DFT results

Task: estimate the DFT (PBEsol) result for AlB2N3 (P3m1) (+1% uniaxial strain along [11-20]).
Answer: energy difference ΔE with respect to the unstrained lattice 1.087 meV per atom and uniaxial tensile stress (negative in compression) 4.777 GPa

Task: estimate the r2SCAN meta-GGA result for BrClH2K4 (P2/m, #10) ((001) in-plane biaxial strain of +1.5%).
Answer: energy difference ΔE with respect to the unstrained lattice 1.036 meV per atom and mean in-plane stress σ∥ (positive = tensile) 0.381 GPa